Simulation summary

compound & space group & system & method & result \\
\hline
Mg2FeIr5B2 & P4/mbm & - & GGA-PBE & cell parameter a 9.418 Å; unit cell dimension c 2.943 Å \\
SnSi2CGe2 & #156 & +1% equibiaxial strain in (0001) & r²SCAN & cell parameter a 3.838 Å; unit cell dimension c 9.308 Å; density ρ 4.645 g/cm^3; nearest-neighbor distance averaged over all atoms 2.202 Å; minimum distance from Ge to its nearest neighbors 2.365 Å; maximum first-shell bond length around germanium 2.646 Å \\